Calculated properties

Calculations on the band of the wag of CH2 bonded to two C (mixed with the twist of CH2 bonded to two C; C-C stretch of CH2 bonded to two C; the lower in wavenumber of 2 such; one mode per cell) at the reacting site after the step Ru(chd)(CO)3 → Ru(chd)(CO)2* + CO (chd = 1,3-cyclohexadiene) on hydroxylated α-cristobalite SiO$_{2}$(101) (single silanols, 4.9 OH/nm²) (1.6 nm² cell) with r2SCAN+rVV10 (remark: not checked against measurements; the product may have lower forms) yield an IR intensity per cell from the dynamic dipole normal to the surface of 2.1 km/mol. With rev-vdW-DF2, we obtain for the band of the Ru-O stretch of O bonded to Mo and Ru (mixed with the Mo-Cl stretch of Cl bonded to Mo; one mode per cell) at the reacting site after the step MoO2Cl2 → MoOCl2* + O* on bare Ru(0001) (1.0 nm² cell) (remark: not checked against measurements; the product may have lower forms) an IR intensity per cell from the dynamic dipole normal to the surface of 0.1 km/mol. Calculations on the band of the C-C stretch of CH3 bonded to C (mixed with the wag of CH2 bonded to C and Si; one mode per cell) at the reacting site after the step N-H* + Si(nPr)(OMe)3 → N-Si(nPr)(OMe)2* + MeOH on β-Si$_{3}$N$_{4}$(0001) with surface densities of 6.0 nm⁻² for NH$_{2}$ and 6.0 nm⁻² for NH (1.5 nm² cell) with r2SCAN+rVV10 (remark: not checked against measurements; the product may have lower forms) yield an IR intensity per cell from the dynamic dipole normal to the surface of 0.1 km/mol. With r2SCAN+rVV10, we obtain for the band of the antisymmetric Ge-H stretch of GeH2 bonded to two Ge (mixed with the antisymmetric Ge-H stretch of GeH2 bonded to Ge; one mode per cell) at the reacting site after the step Ge2H6(g) → Ge2H5* + H* (at the two atoms of one dimer (bare Si and bare Ge)) on bare silicon (001) surface with a 2×1 reconstruction (2.4 nm² cell) (remark: not checked against measurements; the product may have lower forms) an IR intensity per cell from the dynamic dipole normal to the surface of 52 km/mol. With rev-vdW-DF2, we obtain for the band of the rock of NH2 bonded to Al (mixed with the wag of NH2 bonded to Al; the lower in wavenumber of 2 such; one mode per cell) at the reacting site after the step N-H* + Hf(NMe2)4 → N-Hf(NMe2)3* + HNMe2 on AlN(10-10), with one NH2 on each top Al and one H on each top N (0.9 nm² cell) (remark: not checked against measurements; the product may have lower forms; less sure, as it couples to atoms that were held) an IR intensity per cell from the dynamic dipole normal to the surface of 0.1 km/mol.